Within r2SCAN, H at the coincidence interface of Cu(111) with W(110) (most stable interstitial site, one solute atom per 1.11 nm², matched at 10:8 surface cells, rotated by 5.3°, W strained by -0.3% and -2.3%) (remark: not checked against measurements; an idealized interface, with no sites tried inside the W) is found to have a solute segregation energy, referenced to an interstitial site in bulk Cu (negative values favour segregation) of -0.30 eV.
the reaction AlH(CH3)2* → Al(CH3)2* + H* on Al/Ir-terminated IrAl(110) precovered with 3.9 Al per nm² (1.02 nm² cell) was studied in harmonic transition-state theory on optB88-vdW//rev-vdW-DF2 (remark: the same calculation in rev-vdW-DF2 missed its lab check on clean surfaces' barriers; no saddle was found on the path), where its log10 of the backward rate constant in site⁻¹ s⁻¹ at 300 °C and unit coverages equals 4.8 and its log10 of the reactive sticking coefficient at 300 °C equals 0.0.
the reaction Si2Cl6* → SiCl2SiCl3* + Cl* on Si-terminated NiSi2(111) precovered with 7.8 Cl per nm² (1.15 nm² surface supercell) was studied in RPBE//rev-vdW-DF2 (remark: the surface itself rearranges; the layer rearranges into a higher form than its reference, and a lower one may exist; the saddle is mainly another motion than the bond's breaking; the reactant is unbound in this method, so this means little), where its barrier height from the adsorbed reactant to the transition state equals 4.44 eV.
CHCCHCH2CHC on the (111) surface of platinum was studied in rev-vdW-DF2, where its shortest C–Pt bond length between adsorbate and surface equals 1.96 Å and its largest C-C bond length inside the adsorbate equals 1.53 Å.
Within rev-vdW-DF2, the reaction CH3CH2OH* → CH2CH2OH* + H* on Mo(110) precovered with 10.7 CO per nm² (1.12 nm² cell) (remark: this method missed its lab check on clean surfaces' barriers; the barrier may be too high, as the path starts above the reactants' lowest state) is found to have a barrier height from the adsorbed reactant to the transition state of 1.14 eV, an activation energy of the reverse reaction from the separately adsorbed products of 0.94 eV, a transition-state energy referenced to the vapor-phase reactant of 0.65 eV and a coverage-induced shift of the transition-state energy from its clean-surface value, both relative to the gas phase of 0.94 eV.
Within harmonic transition-state theory on rev-vdW-DF2, hydrogen transfer from cyclo[C(CH3)CH2CH2CH2CH2]* to the Al-terminated D0_23-ZrAl3(110) surface, giving cyclo[C(CH3)CH2CH2CH2CH]* + H* (remark: this method missed its lab check on barriers) is found to have a decadic logarithm of the forward rate coefficient in s⁻¹ at 200 °C of 3.2, a decadic logarithm of the forward rate coefficient in s⁻¹ at 300 °C of 5.0, a decadic logarithm of the forward rate coefficient in s⁻¹ at 400 °C of 6.2 and a log10 of the backward rate constant in site⁻¹ s⁻¹ at 300 °C and unit coverages of 4.7.
F at the coincidence interface of Mo(110) with two sheets of graphene (one solute atom per 1.12 nm², matched at 16:22 surface cells, rotated by 6.2°, graphene strained by -0.1% and -2.6%) was studied in RPBE+D4 (remark: the same calculation in r2SCAN missed its lab check; an idealized interface, with no sites tried inside the graphene; its dispersion energy is unsure; its electronic state is unsure), where its W_sep(with solute) − W_sep(clean) per solute atom (Rice-Wang, solute on the graphene fracture surface) equals 1.42 eV.
Within HSE06, Mn in an interstitial position (Mn_i) in cubic scandium sesquioxide [Ia-3, cubic] (in the lowest-energy configuration along its migration path) (remark: a rival form or path lies close; the supercell may bias an open shell's anisotropy; not checked against measurements) is found to have a lowest eigenvalue of the elastic dipole tensor in charge state +3, with the Fermi level at the VBM (positive for lattice expansion) of 7.3 eV, an elastic dipole P_mid (intermediate eigenvalue, positive for outward expansion of the crystal), charge +3, E_F = VBM of 11.0 eV and a largest principal value of the elastic dipole tensor in charge state +3 with the Fermi level at the VBM (positive for lattice expansion) of 16.0 eV.
B on Si's site next to S on Si's site in diamond cubic Si [Fd-3m] (net spin 0 μB at charge +1 and 1 μB at charge 0) was studied in r2SCAN + one-dimensional multiphonon theory with HSE06 coupling (remark: from an extrapolated curve; other routes probably dominate; such values missed their lab check badly, and real capture can be far faster), where its direct multiphonon hole capture cross-section at room temperature, charge state 0 equals 1.2e-23 cm².
Within HSE06 + one-dimensional multiphonon theory, Cr at the La position (Cr_La) in hexagonal lanthanum sesquioxide (spin-polarized, total moment 1 μB at charge state +4 and 0 μB at charge state +3) (remark: an unsure charge correction; the host also self-traps holes; the repulsion is overstated; such values missed their lab check badly, and real capture can be far faster) is found to have a direct multiphonon hole capture cross-section at room temperature, charge state +3 of 7.5e-22 cm², a direct multiphonon hole capture cross-section at 150 K, charge state +3 of 2.5e-24 cm², a direct multiphonon hole capture cross-section at 450 K, charge state +3 of 9.9e-21 cm², a hole capture coefficient C_p at room temperature by direct multiphonon capture, initial charge state +3 of 5.8e-15 cm³/s and an apparent activation energy E_σ for hole capture at charge +3, from the cross-section near 300 K of 0.18 eV.
Within r2SCAN, an excess Cr atom in non-crystalline InGaZnO4 (average of the lowest-energy sites of the cells) (remark: not checked against measurements; a learned potential made the glass) is found to have a (4+/3+) transition level above the valence band of 0.27 eV.
As on Si's site next to interstitial H in 4H-SiC [P63mc] (on the hexagonal site of Si, net spin 0 μB at charge +2 and 1 μB at charge +1, in a metastable form at charge +1) was studied in HISS (remark: one charge is never the lowest (negative U); the pair isn't bound at some charges), where its generalized coordinate change ΔQ, charge states +2/+1 equals 1.70 amu^½ Å and its ΔR_max between charge states +2 and +1 equals 1.10 Å.
an O vacancy with added NH near the interface of amorphous HfO2 on amorphous SiO2 (5.5 Å from interface 1 on the amorphous SiO2 side) was studied in HISS (remark: one site in one model; not checked against measurements), where its E_bind (>0 = bound) relative to free NH•, charge +2 before and after equals 2.79 eV, its E_bind (>0 = bound) relative to free NH•, charge +1 before and after equals 4.71 eV, its E_bind (>0 = bound) relative to free NH•, charge 0 before and after equals 4.74 eV, its binding energy of NH relative to the isolated radical (Fermi energy at the a-HfO2 valence-band maximum, positive if favourable) equals 2.79 eV, its binding energy relative to an isolated NH radical (positive if bound) with the Fermi level at midgap of amorphous HfO2 equals 4.74 eV and its energy released on capture of a gas-phase NH radical (E_F = E_VBM + E_g in amorphous HfO2) equals 4.74 eV.
interstitial oxygen near the interface between amorphous HfO2 and the underlying amorphous InGa3Zn2O8 (interface 2, depth 0.0 Å (a-HfO2), coordinated by 2 O at charge +2 and by 2 Hf, 1 In, 1 Zn at charge -2) was studied in HSE06 (remark: one site in one model; a metastable level; includes a wider rearrangement of the stack; the defect moves or rebonds away from this site; not converged with the cell's size; this method missed its lab check; includes rebonding), where its vertical charge transition level above the VBM of amorphous InGa3Zn2O8 (charge -1 → -2) equals 3.42 eV, its ionic relaxation energy in charge state -2 after a vertical transition from charge state -1 equals 1.90 eV and its offset ΔQ of the potential energy minima in the configuration coordinate diagram, -1/-2 equals 32.5 amu^½ Å.
Within G0W0@ωB97X-D3(BJ)//ωB97X-D3(BJ), gaseous CF3NF2 (name: pentafluoromethylamine) is found to have a binding energy of occupied level 7 counted down from the HOMO, degenerate levels counted once of 19.3 eV.
Within HSE06-D3//r2SCAN+rVV10, RuCp2 adsorbed on GaN(10-10), with one NH2 on each top Ga and one H on each top N (molecular adsorption, coverage 1.01 nm⁻²) (remark: not checked against measurements) is found to have an adsorption energy (negative if bound) of -0.66 eV.